DFT results

Calculations on the reaction RuO4 → RuO3* + O* at a full inhibitor layer of isopropanol (bound by iPrOH → C3H7O* + ½ H2; 3.8 per nm²) on Ru(0001) (clean surface) (at a gas pressure of 10 Pa, in a 1.57 nm² simulation cell) with transition-state theory on r²SCAN+rVV10 (remark: not checked against measurements; an upper limit; the inhibitors move aside, over an unknown barrier; with estimated vibrations) yield a log10 of the net rate per site in s⁻¹, ignoring competing reactions (150 °C) of 4.3, a log10 of the net rate per site in s⁻¹, ignoring competing reactions (250 °C) of 4.3 and a log10 of the net rate per site in s⁻¹, ignoring competing reactions (350 °C) of 4.2.
Calculations on the reaction O-[C3H9Si]* + CoCp2 → O-Co(C5H5)* + [C3H9Si]C5H5 (CoCp2 = bis(cyclopentadienyl)cobalt) at a full inhibitor layer of (dimethylamino)trimethylsilane (bound by SiMe3(NMe2) + H* → SiC3H9* + C2H7N; 0.7 per nm²) on methylated amorphous SiO₂ with 2.8 Si-CH₃/nm² and 1.4 OH/nm² (model of SiOCH) (in-plane cell area 1.45 nm²) with r²SCAN+rVV10 (remark: not checked against measurements; one patch of a glass that a learned potential made; the slab may have a lower form) yield a reaction energy (from the separated reactants to the adsorbed products) of 1.26 eV.
With B3LYP-D4/C-PCM with 12 explicit outer waters, we obtain for the dication [Pb(C₆H₅N₃)(H₂O)₄]²⁺ in water (roughly square pyramidal, singlet, ligand bound by 1 ring N, protonated at ring N; ligand, in any protonation state: benzotriazole) a mean bond length from Pb to the ligand's ring N of 2.649 Å, a mean bond length from Pb to water of 2.582 Å, a number of hydrogen bonds donated to the outer waters of 7 and a number of hydrogen bonds accepted from the outer waters of 3.
With HSE06 on r²SCAN geometries, we obtain for GaN (space group P63mc) doped with 1.2×10²¹ cm⁻³ Si (2.78% of the N sublattice) (periodically repeated neutral dopants, lattice constants fixed at the undoped r2SCAN values, no SOC) (remark: not checked against measurements) a band velocity relative to the undoped band's (corrected for the array's band folding, valence band, at the level that one hole per dopant would reach) of 0.96, a spectral weight kept by the unfolded band (valence band, at the level that one hole per dopant would reach) of 70 %, a share of the band on Si (valence band, at the level that one hole per dopant would reach) of 0.3 % and a share of the band on the replaced atom before doping (valence band, at the level that one hole per dopant would reach) of 2.1 %.
Calculations on the Cr–Ru pair (neutral atoms, isolated) (lowest-lying state found, measured from the free-atom dissociation limit) with scalar-relativistic MP2 (remark: not checked against measurements; less sure, as one determinant describes the pair poorly; far from CCSD(T), as second order isn't enough) yield an interaction energy (1.3 Å apart) of 12.64 eV, an interaction energy (1.4 Å apart) of 4.159 eV, an interaction energy (1.5 Å apart) of -1.257 eV, an interaction energy (1.6 Å apart) of -4.147 eV and an interaction energy (1.8 Å apart) of -6.237 eV.
With HSE06, we obtain for Zn on Ga's site in InGaZnO4 (space group P2/m) (Ga and Zn ordered in rows, charge 0, spin 1/2, about Cs symmetry, nucleus: In with 6 O at 2.15 to 2.25 Å, 3.15 Å from the atom with the most spin) (remark: the isotropic part lacks core polarization) an isotropic ¹¹⁵In hyperfine coupling a of -12.8 MHz and an axial ¹¹⁵In hyperfine coupling b (A∥ = a + 2b) of -0.41 MHz.
Calculations on monolayer MoS₂ with 11.5 S atoms per nm² each replaced by 2 O (1.40 nm² slab cell) with r²SCAN+rVV10 (remark: a rebuilt layer, which a real surface needn't reach) yield a mean Bader charge before the modification (surface Mo bonded to 2 O of the added atoms) of 1.33 e, a mean Bader charge after the modification (surface Mo bonded to 2 O of the added atoms) of 2.04 e, a mean length of the intact back bonds to S before the modification (surface Mo bonded to 2 O of the added atoms) of 2.403 Å and a mean length of the intact back bonds to S after the modification (surface Mo bonded to 2 O of the added atoms) of 2.242 Å.
With HSE06, we obtain for polar orthorhombic (Pca21) Hf0.75Zr0.25O2 with Ga on 6.25% of the cation sites and compensating vacancies on 1.56% of the O sites (stress-free, one quasi-random Hf23Zr7Ga2O63 cell) (remark: not checked against measurements) a Hill bulk modulus of 197 GPa and a Hill shear modulus of 97 GPa.
With HSE06 on r²SCAN+rVV10 geometries, we obtain for Sc- and Ta-codoped o-HfO₂ (Pca2₁), Sc at 3.12% and Ta at 3.12% of the cation sublattice (zero stress, one Hf₃₀ScTaO₆₄ SQS supercell, best unconstrained minimum-energy path found for switching 32 f.u.) (remark: not checked against measurements) a switching barrier of 68.5 meV per formula unit.
With RPBE ΔSCF on r²SCAN+rVV10 geometries, we obtain for a surface Ti atom (bonded to 8 Si, and to F of the adsorbate; 0.1 Å above the adsorbate-free surface's top heavy atom; one of 2 alike) beside intact adsorbed BF3 on clean C54-TiSi₂(001) slab (adsorbate coverage of 0.64 per nm²) (remark: its lab check passed, but had no case like this; the thin slab distorts; the surface is metastable, as it has a lower form) a core-level Ti 2p3/2 binding-energy shift (relative to the substrate's own line) of 0.72 eV.
With BEEF-vdW on rescaled rev-vdW-DF2 geometries, we obtain for P in place of one N atom 2.4 Å below the N-terminated ε-TaN(10-11) surface (remark: the same calculation in rev-vdW-DF2 missed its lab check on pure metals) a substitution energy (P taken from gaseous PH3 minus 3/2 H2, N returned to gaseous NH3 minus 3/2 H2) of 2.69 eV and a segregation energy (from the like site 4.8 Å deep, negative if this site is favored) of -0.17 eV.
With optB88-vdW//rev-vdW-DF2, we obtain for the reaction Co(CH3CH(CH3)NCHCNCH(CH3)CH3)(iPr-dad)* → Co(iPr-dad)* + CH3CH(CH3)NCHCNCH(CH3)CH3* on Co/Si-terminated CoSi(100) (iPr-dad: 1,4-diisopropyl-1,4-diazabutadiene) (remark: the same calculation in rev-vdW-DF2 missed its lab check; the saddle has no imaginary mode on a rigid slab; close to its periodic image, so may depend on the cell's size; the barrier may be too low, as DFT didn't follow the whole path) an activation barrier from the adsorbed reactant of 0.81 eV.
Calculations on HCl adsorbed on AlN(0001), with OH on three in four of the top Al atoms and H2O on the rest (coverage 1.00 per nm², intact) with r²SCAN+rVV10 (remark: not checked against measurements; the slab has an unscreened polarization field; the surface is metastable, as it has a lower form; at best metastable, as a reacted form is lower in r2SCAN+rVV10) yield an adsorption energy (negative if bound) of -0.22 eV.
Calculations on the reaction GeH3* + H* → GeH2* + H2(g) (elimination from an adsorbed fragment; the group's H leaves with the other site's H) at two bonded surface atoms (Si-GeH3 and Si-H) on otherwise H-covered Si(110) (1.25 nm² cell) with r²SCAN+rVV10 (remark: not checked against measurements) yield a reaction energy (to the separated products, at the best site found) of 1.55 eV.
Calculations on Ca and Ti co-doped wurtzite GaN (8.33% and 8.33% of cation sites, respectively) (σ = 0, monodomain, single SQS configuration, Ga₄₀Ca₄Ti₄N₄₈) with r²SCAN+rVV10 (remark: not checked against measurements) yield a piezoelectric constant e33 of 1.14 C/m², a piezoelectric constant e31 of -0.35 C/m², a piezoelectric constant e15 of -0.30 C/m² and a piezoelectric constant e31,f of a clamped film of -0.75 C/m².
With r2SCAN, we obtain for As on N's site next to B on Ga's site in wurtzite GaN (space group P63mc) (charge 0) (remark: such values missed their lab check) an initial-state N 1s binding-energy shift from the perfect crystal (mean over 3 atoms 2.1 Å from the defect's centre) of 0.25 eV and an initial-state N 1s binding-energy shift from the perfect crystal (one atom 3.2 Å from the defect's centre) of -0.17 eV.
Calculations on the reaction Rh(MeCp)(chd)* → Rh(MeCp)* + chd* on Rh(211) (chd: 1,3-cyclohexadiene) with harmonic transition-state theory on RPBE//rev-vdW-DF2 (remark: DFT didn't follow the whole path) yield a log10 of the forward rate constant in s⁻¹ (200 °C) of 12.7, a log10 of the forward rate constant in s⁻¹ (300 °C) of 12.7, a log10 of the forward rate constant in s⁻¹ (400 °C) of 12.8, a log10 of the backward rate constant in s⁻¹ (300 °C, per site at unit coverages) of -10.0 and a log10 of the reaction probability per collision from the gas (300 °C) of -5.2.
Calculations on an In atom (bonded to 5 O at 2.08 to 2.32 Å) in In-Ga-Zn oxide (amorphous, 10:1:1 metal atomic ratio) (pristine, quenched model 1) with r2SCAN (remark: such values missed their lab check, which had only other elements; a learned potential made the glass) yield a quadrupole coupling C_Q of ¹¹⁵In of -148 MHz and a field-gradient asymmetry η of 0.81.
With ωB97M-V/SMD//B3LYP-D4 with 12 explicit outer waters, we obtain for [Co(C₆H₅O₇)(H₂O)₃] (solvent: water) (octahedral, singlet, ligand bound by 1 alcohol O and 2 carboxyl O, protonated at carboxyl O; ligand, in any protonation state: citrate) a total intrinsic atomic orbital charge on the outer waters of 0.18 e.
Calculations on F on O's site in amorphous In-Ga-Zn oxide (In:Ga:Zn = 5:1:3) (at an O site originally bonded to Ga at 1.92 Å, Zn at 2.14 Å, In at 2.26 Å, In at 2.28 Å) with HSE06 (relaxed in HSE06) (remark: a learned potential made the glass; not checked against measurements; one site in one model) yield a transition level below conduction band (+1/-1) of -0.71 eV.
Calculations on an O atom (bonded to 3 Ga; 3.02 Å from the defect) at an O vacancy (charge 0; the missing O was bonded to 2 Ga and 2 Zn; nearest metals Zn at 1.6 Å, Ga at 1.6 Å, Zn at 2.2 Å, Ga at 2.3 Å and Ga at 3.2 Å) in amorphous Ga-Zn oxide (Ga:Zn = 5:1) with r2SCAN (remark: such values missed their lab check; a learned potential made the glass) yield a quadrupole coupling C_Q of ¹⁷O of 5.99 MHz and a field-gradient asymmetry η of 0.15.
Calculations on the (411) twin boundary in θ-CuAl2 with r²SCAN + Landauer transport (remark: this method missed its lab check on pure metals' clean boundaries; may include another fault beside the boundary) yield a specific resistance of 0.939 fΩ m², a mean electron reflection probability of 46.7 % and a Landauer conductance per area of 0.4976 ×10¹⁵ S/m².
Calculations on BH₃ adsorbate on NH₂/NH-terminated β-Si₃N₄(0001) (6.0 NH₂ nm⁻², 6.0 NH nm⁻²) (molecular adsorption, coverage 0.67 nm⁻²) with RPBE-D3//r²SCAN+rVV10 (remark: not checked against measurements; counts from the monomer, though the vapour can be largely dimers) yield an adsorption energy (negative if bound) of -1.72 eV.
Calculations on polar orthorhombic (Pca21) HfO2 with In on 12.5% of the cation sites and compensating vacancies on 3.12% of the O sites (stress-free, one quasi-random Hf28In4O62 cell) with r²SCAN+rVV10 yield a mean Born effective charge of In of 3.55 e, a mean Born effective charge of Hf of 5.13 e and a mean Born effective charge of O of -2.55 e.
Calculations on an ordered monolayer of the silanetriol C2H8O3Si (O-H* + R-Si(OH)3 → O-Si(OH)2R* + H2O, R = ethyl) on hydroxyl-terminated α-Al₂O₃(0001) (bridging OH, 15.3 nm⁻²) (5.11 molecules per square nanometre, with 1 in the computational cell) with optB88-vdW on rev-vdW-DF2 geometries (remark: not checked against measurements; the silanes aren't cross-linked) yield a reaction energy per molecule (from the uncoated surface and the gas, negative if favourable) of -0.24 eV.
With DD-PBE0, we obtain for N on O's site in amorphous In-Ga-Zn oxide (In:Ga:Zn = 2:3:1) (at an O site originally bonded to Ga at 1.81 Å, Ga at 1.87 Å, In at 2.25 Å) (remark: a learned potential made the glass; not checked against measurements, and a related check on crystals missed; a single hole may be bound too weakly; one site in one model) an effective correlation energy U of -0.35 eV.
With PBEsol ΔSCF on HSE06 geometries, we obtain for an Al atom (bonded to 3 O at 1.75 to 1.83 Å and 1 Al at 2.54 Å; 1.5 Å from the defect's centre; 3.1 Å into the amorphous Al2O3 from the interface at the N face (000-1) of Al0.25Ga0.75N) at an O vacancy (charge 0; 2.9 Å into the amorphous Al2O3 from the interface at the N face (000-1) of Al0.25Ga0.75N) in a stack of Al₂O₃ on (0001)-oriented Al₀.₂₅Ga₀.₇₅N (remark: atoms' shifts narrowly missed their lab check; one small model of the interface; the glass has partly ordered; the frozen core made Al's shifts 12% off in test molecules; includes this model's interface dipole) a core-level Al 2p binding-energy shift (relative to the mean line inside the Al0.25Ga0.75N without the defect) of 0.22 eV, an initial-state part of the Al 2p shift (relative to the mean line inside the Al0.25Ga0.75N without the defect) of -0.03 eV and a final-state (screening) part of the Al 2p shift (relative to the mean line inside the Al0.25Ga0.75N without the defect) of 0.25 eV.
With r²SCAN+rVV10, we obtain for orthorhombic antipolar Hf₀.₅Zr₀.₅O₂ (space group No. 61, Pbca) containing titanium on 6.25% of its cation sites (film constrained in plane to the (111) net of the polar phase, biaxially strained by 0%, own lowest-energy orientation, alloy modeled by one Hf₁₅Zr₁₅Ti₂O₆₄ SQS) an effective coordination number of Ti of 6.4, a mean bond length of Ti of 2.045 Å, an effective coordination number of Hf of 6.9, a mean bond length of Hf of 2.136 Å, an effective coordination number of Zr of 6.8 and a mean bond length of Zr of 2.148 Å.
With PBEsol ΔSCF on r²SCAN+rVV10 geometries, we obtain for a Mo atom (in ClMoO2; bonded to 2 O and Cl, and to 3 Mo of the surface) of reacted MoO2Cl2 (split into ClMo (on Mo), 2 × O (on Mo) and Cl (on Mo)) on bare Mo(110) (coverage 0.89 per nm²) (remark: its lab check passed, but had no case like this; other products may be lower; less sure for a transition metal in a compound) a core-level Mo 3d5/2 binding energy (from the Fermi level, calibrated to one measured line) of 227.79 eV and a core-level Mo 3d5/2 binding-energy shift (relative to the substrate's own line) of -0.11 eV.
With HSE06, we obtain for interstitial P in MgO (space group Fm-3m) (remark: the guest may have taken a host atom's site; this charge state isn't settled) a distance from the P atom to its nearest neighbour, Mg (charge -3) of 2.27 Å.
With r²SCAN ΔSCF on r²SCAN+rVV10 geometries, we obtain for a surface O atom (bonded to Zr, and to Zr of the adsorbate; 0.6 Å above the adsorbate-free surface's top heavy atom) beside the adsorbed product of the step (O)2Zr(NMe2)2* + H2O → (O)2Zr(NMe2)(OH)* + HNMe2 (earlier: Zr(NMe2)4 binds at O-H and loses NMe2 as HNMe2, then the grafted group loses NMe2 as HNMe2 to another O-H) on hydroxylated (-111) surface of monoclinic ZrO₂ with 4.5 bridging OH groups per nm² (adsorbate coverage of 0.75 per nm²) (remark: its lab check passed, but had no case like this; the product may have lower forms) a core-level O 1s binding energy (from the vacuum level of the adsorbate-free surface, calibrated to one measured line) of 533.82 eV, a core-level O 1s binding-energy shift (relative to the substrate's own line) of -0.84 eV, an initial-state part of the O 1s shift (relative to the substrate's own line) of -0.94 eV and a final-state (screening) part of the O 1s shift (relative to the substrate's own line) of 0.10 eV.
With ωB97X-D3(BJ), we obtain for the gas-phase protolysis Ti(N(CH3)2)4 + HCOOH → Ti(N(CH3)2)3(HCOO) + HN(CH3)2 a Ti-O distance (new bond in the first product) of 2.14 Å, a Ti-O Mayer bond order (new bond in the first product) of 0.92, a Hirshfeld charge on the Ti in the first product of 0.50 e, a H-N distance (new bond in the second product) of 1.01 Å and a H-N Mayer bond order (new bond in the second product) of 0.98.